First-principles data

formula; space group; theory; E_exf per unit area [meV/Å^2]; E_exfoliation [meV/atom]; Fermi-level DOS of the isolated layer [per eV per atom]; vacuum potential jump across the isolated layer [eV]; out-of-plane distance between a layer's outermost nuclei [Å]
IrTeSe; P3m1; r2SCAN+rVV10; 45.0; 189; 0.67; 0.24; 2.82